- WPt₅ [#189], at 1.5 GPa: r2SCAN+SOC density of states within about 0.2 eV of the Fermi level 0.991 states/eV per atom
- RbAuClF₂ [#12]: r²SCAN mean electronic relative permittivity 2.590, long-wavelength refractive index (mean over directions) 1.609
- Rb₂Na₂SeTe [#99]: MS-PBEl volume 36 Å³ per atom
- HfPtCuZn [#216], on the lattice of TaPtCuZn: r²SCAN (remark: without LO-TO splitting) top optical phonon 185 cm⁻¹
- BeCuGaSe₃ [#8]: r2SCAN+SOC mean electron mass 0.16 electron masses
- ordered Hg₀.₂₅Mg₀.₇₅Se [#38]: DD-RSH-CAM computed band gap 2.6 eV
- La2TeH4 [R-3m]: HSE computed smallest direct gap 2.873 eV, hole mass (harmonic mean over directions) 0.608 m_e
- MgY2F8 [C2/m], +3% uniaxial strain along [010]: GGA-PBEsol static permittivity 10
- HgZn₅S₃Se₃ [#156]: r²SCAN computed band gap 1.3 eV
- copper(I) dicyanamide (CuC₂N₃) [#63], -1% biaxial strain in the (001) plane: vdW-DF3-opt1 (remark: doubtful: it relaxed to a cell whose proportions differ from the given one's by over 8%) energy relative to the unstrained cell 0.707 meV/atom, mean in-plane stress, positive in tension -0.367 GPa
- W2Nb4C5Si [P3m1]: AM05 density of states within about 0.4 eV of the Fermi level 0.547 states/eV per atom
- BiMoN₃ [#63]: HSE computed smallest direct gap 1.808 eV
- Rb₃NbSeTe₃ [#160], -1.2% biaxial strain in the (0001) plane: GW (G₀W₀@r2SCAN) computed band gap 2.6 eV
- LiGa₃As₂Te₂ [#115]: HISS computed band gap 1.8 eV
- Mg2HfTiO6 [R3]: GGA-PBEsol (remark: doubtful) mean electron mass 2.83 electron masses
- CdWN₂ [#186], on the lattice of ZnWN2: BEEF-vdW density of states within about 0.2 eV of the Fermi level 0.083 states/eV per atom